DFT results

Crystal	Case	Functional	Remark	Result
Si0.5Ge0.5(100)-(2×1), with one F on each dimer atom	etch step (*Ge)(*Si)SiF2 + HF(g) → (*Ge)SiF3 + *SiH (HF breaking the Si-Si back bond; once the site has reacted with 1 F2), at the Si that starts bonded to F at 1.59, F at 1.59, Si at 2.34 and Ge at 2.38 Å, whose 2.34 Å bond breaks, 1.22 nm² cell	HSE06-D3(BJ)//r2SCAN+rVV10 with a CCSD(T) cluster correction	r2SCAN+rVV10 missed its lab check on barriers; one random arrangement of the alloy	energy barrier from the adsorbed reactants to the transition state 1.77 eV; energy of the transition state with respect to the infinitely separated reactants 1.40 eV; ΔE‡_rev 2.65 eV
Si(100)-(2×1):F with one F on each dimer atom	etch step F2(g) → F (on a further Si and a further Si) + F (on a further Si), with the surface's Si-Si parted (the first reaction of F2 near the Si-Ge back bond of (*Ge)SiF3; once the site has reacted with 2 F2; Ge in place of two of the site's Si neighbours), 1.18 nm² cell	rev-vdW-DF2//r2SCAN+rVV10	r2SCAN+rVV10 missed its lab check on barriers; another bond may react more easily; the saddle may be that of another motion	intrinsic activation energy (relative to the adsorbed reactant) 0.07 eV; ETS − E_separated reactants -0.03 eV; backward reaction barrier 5.47 eV; overall barrier height, max(Ej − Ei) for state j after state i 0.07 eV
SiOCH model surface of methylated a-SiO2 (2.8 Si-CH3/nm², 1.4 OH/nm²)	reaction O-H* + PH2(tBu) → O-PH(tBu)* + H2 (PH2(tBu) = (tert-butyl)phosphine), 1.45 nm² cell	HSE06-D3(BJ)//r2SCAN+rVV10	r2SCAN+rVV10 missed its lab check on barriers; one patch of a glass that a learned potential made; the slab may have a lower form	Ea from the adsorbed state 2.98 eV; energy of the transition state with respect to the separated reactants 2.21 eV